DFT results

Calculations on the recoil ejection of Cl from the surface of initially bare Mo(100), then modified (added Cl: 20.2 per nm²) (kick along the outward normal to the Cl atom, which has 1 Cl-Mo bond to the surface and lies 2.27 Å below the highest atom, 0.79 nm² cell at 0 K) with r2SCAN molecular dynamics (remark: this method missed its lab check on differences between elements' cohesive energies; it probably has to squeeze past another atom; from the kinematics of one elastic head-on hit from behind, so not a sputtering threshold) yield a lowest helium ion kinetic energy that can impart the threshold recoil of 14.5 eV, a lowest neon ion kinetic energy that can impart the threshold recoil of 5.73 eV, a lowest argon ion kinetic energy that can impart the threshold recoil of 5.31 eV, a lowest krypton ion kinetic energy that can impart the threshold recoil of 6.34 eV, a lowest xenon ion kinetic energy that can impart the threshold recoil of 7.91 eV and a threshold electron energy for knock-on ejection of 79.4 keV.
Calculations on the recoil ejection of H from the surface of p(2×2)-reconstructed Si(100) slab (initially adsorbate-free, tilted dimers) with H added at a surface density of 6.8 nm⁻² (outermost H atom with 1 H-Si bond to the surface, recoil along the outward surface normal, 1.18 nm² cell, 0 K) with r2SCAN molecular dynamics (remark: this method missed its lab check on differences between elements' cohesive energies; from the kinematics of one elastic head-on hit from behind, so not a sputtering threshold) yield a lowest helium ion kinetic energy that can impart the threshold recoil of 5.62 eV, a lowest neon ion kinetic energy that can impart the threshold recoil of 19.9 eV, a lowest argon ion kinetic energy that can impart the threshold recoil of 37.6 eV, a lowest krypton ion kinetic energy that can impart the threshold recoil of 76.9 eV, a lowest xenon ion kinetic energy that can impart the threshold recoil of 119 eV and a threshold electron energy for knock-on ejection of 1.66 keV.
With r2SCAN molecular dynamics, we obtain for the recoil ejection of W from the surface of half-monolayer O on W(110), (2×1) structure with O in threefold-coordinated hollow sites (W launched straight out along the surface normal, 10×W-W + 1×W-O bonds, 1.20 Å under the highest atom, A = 1.13 nm², T = 0 K) (remark: this method missed its lab check on differences between elements' cohesive energies; the free atom's calculated spin isn't the real one's; it probably has to squeeze past another atom; from the kinematics of one elastic head-on hit from behind, so not a sputtering threshold) a lowest helium ion kinetic energy that can impart the threshold recoil of 131 eV, a lowest neon ion kinetic energy that can impart the threshold recoil of 30.7 eV, a lowest argon ion kinetic energy that can impart the threshold recoil of 18.6 eV, a lowest krypton ion kinetic energy that can impart the threshold recoil of 12.7 eV, a lowest xenon ion kinetic energy that can impart the threshold recoil of 11.2 eV and a threshold electron energy for knock-on ejection of 583 keV.
With r2SCAN molecular dynamics, we obtain for the recoil ejection of H from the surface of hydroxylated monoclinic HfO2(001), with 7.6 bridging OH per nm² (kick along the outward normal to the H atom, which has 1 H-O bond to the surface and is outermost, 1.06 nm² cell at 0 K) (remark: not checked against measurements; a weaker kick sends it skimming sideways, and might free it in the end; from the kinematics of one elastic head-on hit from behind, so not a sputtering threshold) a lowest helium ion kinetic energy that can impart the threshold recoil of 9.83 eV, a lowest neon ion kinetic energy that can impart the threshold recoil of 34.9 eV, a lowest argon ion kinetic energy that can impart the threshold recoil of 65.8 eV, a lowest krypton ion kinetic energy that can impart the threshold recoil of 134 eV, a lowest xenon ion kinetic energy that can impart the threshold recoil of 209 eV and a threshold electron energy for knock-on ejection of 2.90 keV.
Calculations on the recoil ejection of H from the surface of (111)-oriented copper with 27.3 × 10¹⁴ hydrogen atoms/cm² added to its bare surface (T = 0 K, cell area A = 0.66 nm², outward recoil ⊥ surface, outermost H bound to 3 substrate Cu atoms) with r2SCAN molecular dynamics (remark: this method missed its lab check on differences between elements' cohesive energies; may be off, as the trajectory didn't conserve energy well; from the kinematics of one elastic head-on hit from behind, so not a sputtering threshold) yield a lowest helium ion kinetic energy that can impart the threshold recoil of 4.14 eV, a lowest neon ion kinetic energy that can impart the threshold recoil of 14.7 eV, a lowest argon ion kinetic energy that can impart the threshold recoil of 27.7 eV, a lowest krypton ion kinetic energy that can impart the threshold recoil of 56.6 eV, a lowest xenon ion kinetic energy that can impart the threshold recoil of 88.0 eV and a threshold electron energy for knock-on ejection of 1.22 keV.
With r2SCAN molecular dynamics, we obtain for the recoil ejection of Ga from the surface of reconstructed bare β-Ga2O3(010) (kicked atom Ga (4 Ga-O bonds to the surface, height 0.29 Å below the highest atom), launched at 50° to the outward surface normal, azimuth random among open directions, cell area 1.37 nm², 0 K) (remark: not checked against measurements; it probably has to squeeze past another atom; a weaker kick sends it skimming sideways, and might free it in the end; from the kinematics of one elastic head-on hit from behind, so not a sputtering threshold) a lowest helium ion kinetic energy that can impart the threshold recoil of 98.6 eV, a lowest neon ion kinetic energy that can impart the threshold recoil of 29.1 eV, a lowest argon ion kinetic energy that can impart the threshold recoil of 21.9 eV, a lowest krypton ion kinetic energy that can impart the threshold recoil of 20.4 eV, a lowest xenon ion kinetic energy that can impart the threshold recoil of 22.3 eV and a threshold electron energy for knock-on ejection of 448 keV.
Calculations on the recoil ejection of H from the surface of amorphous SiO2 with surface densities of 2.1 OSi(CH3)3 per nm² and 2.1 OH per nm² (hydrogen at a depth of 3.80 Å from the slab's highest atom, attached through 1 H–O bond, recoiling perpendicularly outward, 0 K, 1.45 nm² cell) with r2SCAN molecular dynamics (remark: not checked against measurements; a learned potential made the glass; from the kinematics of one elastic head-on hit from behind, so not a sputtering threshold) yield a lowest helium ion kinetic energy that can impart the threshold recoil of 12.9 eV, a lowest neon ion kinetic energy that can impart the threshold recoil of 45.9 eV, a lowest argon ion kinetic energy that can impart the threshold recoil of 86.6 eV, a lowest krypton ion kinetic energy that can impart the threshold recoil of 177 eV, a lowest xenon ion kinetic energy that can impart the threshold recoil of 275 eV and a threshold electron energy for knock-on ejection of 3.81 keV.
Calculations on the recoil ejection of Cl from the surface of chlorinated rutile TiO2(110), with 2.6 terminal Cl and 2.6 bridging Cl per nm² (outermost Cl atom with 1 Cl-Ti bond to the surface, recoil along the outward surface normal, 1.15 nm² cell, 0 K) with r2SCAN molecular dynamics (remark: not checked against measurements; from the kinematics of one elastic head-on hit from behind, so not a sputtering threshold) yield a lowest helium ion kinetic energy that can impart the threshold recoil of 12.4 eV, a lowest neon ion kinetic energy that can impart the threshold recoil of 4.91 eV, a lowest argon ion kinetic energy that can impart the threshold recoil of 4.56 eV, a lowest krypton ion kinetic energy that can impart the threshold recoil of 5.43 eV, a lowest xenon ion kinetic energy that can impart the threshold recoil of 6.78 eV and a threshold electron energy for knock-on ejection of 68.7 keV.
With r2SCAN molecular dynamics, we obtain for the recoil ejection of Ti from the surface of uncovered TiC(100) substrate (Ti atom 0.10 Å below the topmost atom, with 5 Ti-C bonds to the surface, recoil along the outward surface normal, 0.75 nm² cell, 0 K) (remark: not checked against measurements; the free atom's calculated spin isn't the real one's; from the kinematics of one elastic head-on hit from behind, so not a sputtering threshold) a lowest helium ion kinetic energy that can impart the threshold recoil of 55.1 eV, a lowest neon ion kinetic energy that can impart the threshold recoil of 18.8 eV, a lowest argon ion kinetic energy that can impart the threshold recoil of 15.8 eV, a lowest krypton ion kinetic energy that can impart the threshold recoil of 17.0 eV, a lowest xenon ion kinetic energy that can impart the threshold recoil of 20.0 eV and a threshold electron energy for knock-on ejection of 271 keV.
With r2SCAN molecular dynamics, we obtain for the recoil ejection of O from the surface of (0001)-oriented ruthenium with 5.3 × 10¹⁴ oxygen atoms/cm² added to its bare surface (T = 0 K, cell area A = 0.76 nm², outward recoil ⊥ surface, outermost O bound to 3 substrate Ru atoms) (remark: this method missed its lab check on differences between elements' cohesive energies; from the kinematics of one elastic head-on hit from behind, so not a sputtering threshold) a lowest helium ion kinetic energy that can impart the threshold recoil of 8.61 eV, a lowest neon ion kinetic energy that can impart the threshold recoil of 5.59 eV, a lowest argon ion kinetic energy that can impart the threshold recoil of 6.75 eV, a lowest krypton ion kinetic energy that can impart the threshold recoil of 10.2 eV, a lowest xenon ion kinetic energy that can impart the threshold recoil of 14.2 eV and a threshold electron energy for knock-on ejection of 38.7 keV.